An isolated sheet of nickel dichloride in P63mc, hexagonal (2 layers) was studied in HISS, where its directionally averaged hole effective mass (harmonic mean) equals 0.780 m_0 and its maximum spin magnetic moment on a single atom equals 1.713 μ_B.

Within DFT-LDA, In3Ga5Al2P6As4 in C2, monoclinic is found to have a directionally averaged hole effective mass (harmonic mean) of 0.148 m_0.

strontium calcium oxide (Sr3CaO12) in C2, monoclinic was studied in r2SCAN meta-GGA, where its directionally averaged hole effective mass (harmonic mean) equals 2.208 m_0 and its enthalpy of mixing ΔH_mix from the Aea2 end members SrO3 and CaO3 equals 1.675 meV atom⁻¹.

AlInGa6Te6S2 in Cm, monoclinic was studied in rev-vdW-DF2, where its directionally averaged hole effective mass (harmonic mean) equals 0.249 m_0 and its enthalpy of mixing ΔH_mix from the P3m1 end members InGa3Te3S and AlGa3Te3S equals -8.102 meV atom⁻¹.

An isolated sheet of Hf2PtS3Se3 in Cm, monoclinic (2 layers) was studied in r2SCAN+rVV10, where its directionally averaged hole effective mass (harmonic mean) equals 0.284 m_0.

Within optB88-vdW, an isolated sheet of indium bismuth sulfide (InBiS) in C2/m, monoclinic (1 layer) is found to have a directionally averaged hole effective mass (harmonic mean) of 0.157 m_0.

lithium thallium chloride (Li2TlCl3) in Immm, orthorhombic was studied in r2SCAN+SOC, where its directionally averaged hole effective mass (harmonic mean) equals 0.842 m_0.

Ba2SiTeS3 in Cc was studied in DFT-LDA (remark: doubtful), where its directionally averaged hole effective mass (harmonic mean) equals 0.578 m_0.

Within DFT-LDA, K3ScH2F4 in C2/m, monoclinic (remark: doubtful) is found to have a directionally averaged hole effective mass (harmonic mean) of 1.849 m_0.

Within mTASK, Ca3MgS3O in Amm2, orthorhombic is found to have a directionally averaged hole effective mass (harmonic mean) of 0.803 m_0.

Within rev-vdW-DF2, AlGa3TeSeS2 in Cm, monoclinic is found to have a directionally averaged hole effective mass (harmonic mean) of 0.454 m_0, a median photon energy of the optical transitions of 4.456 eV and an enthalpy of mixing ΔH_mix from the Cm end members Ga4TeSeS2 and Al4TeSeS2 of -26.14 meV atom⁻¹.

HfZr4PtS12 in C2/m was studied in r2SCAN+D3(BJ) (remark: doubtful), where its directionally averaged hole effective mass (harmonic mean) equals 0.955 m_0.

Within DFT (PBEsol), lithium lanthanum oxide (LiLaO2) in P4/nmm, tetragonal (remark: doubtful) is found to have a directionally averaged hole effective mass (harmonic mean) of 1.827 m_0.

Within r2SCAN meta-GGA, U3WN8 in Pm-3m is found to have a directionally averaged hole effective mass (harmonic mean) of 1.452 m_0.

sodium magnesium indium selenide (NaMg2InSe4) in I-42m, tetragonal was studied in r2SCAN+D3(BJ), where its directionally averaged hole effective mass (harmonic mean) equals 0.639 m_0.

YSc2H3I6 in Cm, monoclinic was studied in DFT-LDA, where its directionally averaged hole effective mass (harmonic mean) equals 1.316 m_0.